Calculated properties

Formula & Space group & Theory & Result \\
\hline
Nb1 Pt1 & P4/nmm, #129 & r2SCAN meta-GGA & crystallographic density D$_{x}$ 14.45 g/cc; avg. NN distance r$_{NN}$ 2.811 angstrom; cell parameter a 2.811 angstrom; c 8.378 angstrom; mean bond length between the Nb site and its 12 nearest neighbours 2.886 angstrom \\
Pb1 Te4 Zn3 & R3m, #160 & HSE06 hybrid DFT & crystallographic density D$_{x}$ 5.779 g/cc; avg. NN distance r$_{NN}$ 2.718 angstrom; cell parameter a 4.388 angstrom; c 47.23 angstrom; mean bond length between the Pb site and its 4 nearest neighbours 3.139 angstrom \\